DFT results

## La2Ti2O7 [Cmc21]
r2SCAN+rVV10 results
G-modulus: 76 GPa
elastic modulus: 196 GPa

## Na3Co(CO3)(PO4) [P21/m]
r2SCAN+U results
G-modulus: 22 GPa
elastic modulus: 59 GPa

## tantalum monosulfide (TaS) [P-6m2]
r2SCAN+rVV10 results
G-modulus: 106 GPa
elastic modulus: 272 GPa

## B2 Fe1 Nb2 [P4/mbm]
r²SCAN results
G-modulus: 168 GPa
elastic modulus: 411 GPa